Calculated properties

crystal & symmetry & method & remark & energy relative to the composition-weighted average of Ba₂MgMoO₆ and Sr₂MgMoO₆ in their Fm3̄m forms [meV per atom] \\
\hline
BaSrMgMoO6 & F-43m & PBEsol & doubtful: the cell and its end members may not have kept one structure & 5.694 \\